{"formula": "cubic Pr2CdTiO6", "sg": "Fm-3m", "xc": "DFT (PBEsol)", "formation energy from the elements [eV per atom]": -2.54}
{"formula": "tetragonal ordered Hf0.4Zr0.6N", "sg": "I4/mmm", "xc": "DFT-LDA", "atomic volume [Å3/atom]": 11.4}